r²SCAN+rVV10 gives hexagonal SrPdTe (space group P-6m2) a Pd–Te nearest-neighbor distance of 2.66 Å and a Sr–Pd nearest-neighbor distance of 3.42 Å.
r2SCAN meta-GGA predicts that cubic IrPdAl2 (space group Fm-3m) has an Ir–Al nearest-neighbor distance of 2.62 Å and a Pd–Al nearest-neighbor distance of 2.62 Å.
r²SCAN+U predicts that Co2Mn3Fe(PO4)6 (space group P1) has a P–O nearest-neighbor distance of 1.49 Å, a Mn–O nearest-neighbor distance of 1.83 Å, a Fe–O nearest-neighbor distance of 1.92 Å and a Co–O nearest-neighbor distance of 2.05 Å.
r2SCAN meta-GGA predicts that tetragonal V2CrRu (space group P4/mmm) has a V–Cr nearest-neighbor distance of 2.53 Å and a V–Ru nearest-neighbor distance of 2.59 Å.
r2SCAN meta-GGA gives orthorhombic TiCoZn2 (space group Pmmn) a Ti–Co nearest-neighbor distance of 2.50 Å and a nearest-neighbour Zn–Zn distance of 2.53 Å.
r²SCAN+U+rVV10 gives trigonal RbNaVI6 (space group P312) a V–I nearest-neighbor distance of 2.74 Å, a Na–I nearest-neighbor distance of 3.12 Å and a Rb–I nearest-neighbor distance of 3.57 Å.
r2SCAN meta-GGA gives rhombohedral BiBO3 (space group R3m) a B–O nearest-neighbor distance of 1.37 Å and a Bi–O nearest-neighbor distance of 2.18 Å.
r²SCAN+rVV10 predicts that rhombohedral Sr2AuP (space group R-3m) has a Sr–P nearest-neighbor distance of 3.01 Å and a Sr–Au nearest-neighbor distance of 3.27 Å.
r2SCAN meta-GGA gives Mg3Zr (space group P4/mmm) a nearest-neighbour Mg–Mg distance of 3.12 Å and a Mg–Zr nearest-neighbor distance of 3.16 Å.
r²SCAN+rVV10 predicts that monoclinic WAs2O8 (space group C2/m) has an As–O nearest-neighbor distance of 1.62 Å and a W–O nearest-neighbor distance of 1.68 Å.
r2SCAN meta-GGA gives cubic La12Co6Ni (space group Im-3) a nearest-neighbour Co–Co distance of 2.28 Å, a La–Co nearest-neighbor distance of 2.79 Å and a La–Ni nearest-neighbor distance of 3.60 Å.
r2SCAN meta-GGA gives tetragonal RhPt6Cu2 (space group P42/mnm) a Rh–Pt nearest-neighbor distance of 2.68 Å and a Pt–Cu nearest-neighbor distance of 2.71 Å.
r2SCAN meta-GGA predicts that orthorhombic Ac2PuO6 (space group Pnnm) has a Pu–O nearest-neighbor distance of 1.97 Å and an Ac–O nearest-neighbor distance of 2.43 Å.
r2SCAN meta-GGA predicts that monoclinic CsS2IO8 (space group C2/m) has a S–O nearest-neighbor distance of 1.44 Å, an I–O nearest-neighbor distance of 2.14 Å and a Cs–O nearest-neighbor distance of 3.19 Å.
r2SCAN meta-GGA gives orthorhombic Y7SiS5 (space group Cmcm) an Y–S nearest-neighbor distance of 2.69 Å and an Y–Si nearest-neighbor distance of 2.86 Å.
r²SCAN+rVV10 predicts that hexagonal Y6AuBi2 (space group P-62m) has an Y–Au nearest-neighbor distance of 2.94 Å and an Y–Bi nearest-neighbor distance of 3.24 Å.